I-42m Ag2ZnSnS4(001) on Ia-3 Mg3P2(100); r2SCAN+rVV10; separation work 0.81 J m⁻²; shortest film–substrate distance 2.40 Å; potential step due to the interface dipole 0.98 eV
bilayer Bi2Se3; r2SCAN+rVV10 (remark: this method failed a lab check: work of separation); interfacial work of separation 0.29 J m⁻²
YbPd (110)/Cu3TaSe4 (110) interface; r2SCAN+rVV10 (remark: this method failed a lab check: work of separation); separation work 1.40 J m⁻²
LaInO3 (100)/SnO2 (100) interface; r2SCAN+rVV10; separation work 2.13 J m⁻²; shortest film–substrate distance 2.03 Å; potential step due to the interface dipole -2.23 eV
rhombohedral Ga2O3 (01-12)/GdTaO4 (001) interface; r2SCAN+rVV10; separation work 2.62 J m⁻²; shortest film–substrate distance 1.83 Å; potential step due to the interface dipole -0.97 eV
CaF2 (110)/cubic ZnS (110) interface; r2SCAN+rVV10; separation work 0.79 J m⁻²; shortest film–substrate distance 2.08 Å; potential step due to the interface dipole -2.34 eV
Nb (110)/N-terminated Ta2N (−12−11) (ε-Fe2N type) stack; r2SCAN+rVV10; ideal work of separation (W_sep) 4.28 J m⁻²; adhesion work (no more than twice the surface energy of the metal) 4.28 J m⁻²; wetting angle 43 degrees; interfacial distance 1.25 Å
tetragonal HfO2 (100)/Ba3As14 (010) interface; r2SCAN+rVV10; separation work 0.62 J m⁻²; shortest film–substrate distance 2.64 Å; potential step due to the interface dipole -2.29 eV
ScSi (010)/BeTe (110) interface; r2SCAN+rVV10 (remark: this method failed a lab check: work of separation); separation work 0.92 J m⁻²
NiB (010)/tetragonal GeO2 (100) interface; r2SCAN+rVV10 (remark: this method failed a lab check: work of separation); separation work 0.69 J m⁻²
P-42m AgIn5Se8(001) on P4/nmm PrOBr(001); r2SCAN+rVV10; separation work 0.36 J m⁻²; shortest film–substrate distance 3.01 Å; potential step due to the interface dipole -0.13 eV
In(101) on HfO2(210) (polar orthorhombic hafnia structure); r2SCAN+rVV10 (remark: this method failed a lab check: a work of adhesion's change between two substrates); ideal work of separation (W_sep) 0.75 J m⁻²; adhesion work (no more than twice the surface energy of the metal) 0.75 J m⁻²; wetting angle 63 degrees
TiN (001)/Si2N2O (010) (sinoite type) stack; r2SCAN+rVV10 (remark: this method failed its lab check); ideal work of separation (W_sep) 1.78 J m⁻²; adhesion work (no more than twice the surface energy of the metal) 1.78 J m⁻²; wetting angle 90 degrees
TaC (100)/SrHg (100) interface; r2SCAN+rVV10; separation work 1.21 J m⁻²; shortest film–substrate distance 2.78 Å; ΔΦ (TaC relative to SrHg) 0.56 eV
NbB (111)/PtSi (101) interface; r2SCAN+rVV10; separation work 3.44 J m⁻²; shortest film–substrate distance 2.08 Å; ΔΦ (NbB relative to PtSi) -0.92 eV
Fm-3m CaF2(110) on Fm-3m Rb2S(110); r2SCAN+rVV10; separation work 0.79 J m⁻²; shortest film–substrate distance 2.72 Å; potential step due to the interface dipole 0.02 eV
hexagonal GaN (10-10)/YAlO3 (110) interface; r2SCAN+rVV10; separation work 2.08 J m⁻²; shortest film–substrate distance 1.87 Å; potential step due to the interface dipole 0.65 eV
Cu(001) on OsO2(101) (rutile structure); r2SCAN+rVV10; ideal work of separation (W_sep) 1.99 J m⁻²; adhesion work (no more than twice the surface energy of the metal) 1.99 J m⁻²; wetting angle 91 degrees; interfacial distance 1.64 Å
Au (111)/Al-terminated V2AlC (0001) (211 MAX type) stack; r2SCAN+rVV10 (remark: this method failed its lab check); ideal work of separation (W_sep) 3.07 J m⁻²; adhesion work (no more than twice the surface energy of the metal) 2.45 J m⁻²; wetting angle 0 degrees
CdGeAs2 (110)/CdSiAs2 (110) interface, fit 3; r2SCAN+rVV10; separation work 0.93 J m⁻²; shortest cross-interface distance d_min 2.35 Å; interface dipole barrier 0.02 eV
Y2BiO2 (103)/Ti2AlN (0001) interface; r2SCAN+rVV10; separation work 2.57 J m⁻²; shortest film–substrate distance 2.08 Å; ΔΦ (Y2BiO2 relative to Ti2AlN) -1.24 eV
Ni (111)/TaN-terminated TaN (11−21) (ε-TaN structure) stack; r2SCAN+rVV10; ideal work of separation (W_sep) 3.38 J m⁻²; adhesion work (no more than twice the surface energy of the metal) 3.38 J m⁻²; wetting angle 68 degrees; interfacial distance 1.93 Å
PtSn2 (110)/TaTe2 (20-1) interface; r2SCAN+rVV10; separation work 0.46 J m⁻²; shortest film–substrate distance 2.94 Å; ΔΦ (PtSn2 relative to TaTe2) -0.60 eV
CuPd (110)/TaN (10−10) (tungsten carbide structure) stack; r2SCAN+rVV10; ideal work of separation (W_sep) 2.31 J m⁻²; adhesion work (no more than twice the surface energy of the metal) 2.31 J m⁻²; wetting angle 79 degrees; interfacial distance 1.95 Å